Calculated properties

1. formation of surface-bound C6H6 and O from adsorbed cyclo[CH(O)CHCHCHCHCH] on Rh(111): rev-vdW-DF2 O-C distance in the transition state (breaking bond) 1.85 Å, magnitude of the transition state's imaginary frequency (rigid slab) 424 cm-1, net Bader charge on the adsorbate in the transition state -0.68 e, zero-point correction to the forward barrier -0.04 eV
2. the reaction CFO* → CF* + O* on Ru(0001): rev-vdW-DF2 O-C distance in the transition state (breaking bond) 1.83 Å, magnitude of the transition state's imaginary frequency (rigid slab) 543 cm-1, net Bader charge on the adsorbate in the transition state -0.96 e, zero-point correction to the forward barrier -0.07 eV
3. HCOOH* → CHOH* + O* on Mo(110) with 6.2 × 10¹⁴ O atoms/cm² present beforehand, A = 1.12 nm²: rev-vdW-DF2 (remark: the barrier may be too high, as the path starts above the reactants' lowest state) O-C distance in the transition state (breaking bond) 1.73 Å, magnitude of the transition state's imaginary frequency (rigid slab) 233 cm-1, net Bader charge on the adsorbate in the transition state -0.84 e, zero-point correction to the forward barrier -0.03 eV
4. cyclo[CH(O)CHCH2CH2CHCH]* → chd* + O* on Ir(211), chd: 1,3-cyclohexadiene: rev-vdW-DF2 O-C distance in the transition state (breaking bond) 1.90 Å, magnitude of the transition state's imaginary frequency (rigid slab) 266 cm-1, net Bader charge on the adsorbate in the transition state -0.65 e, zero-point correction to the forward barrier -0.04 eV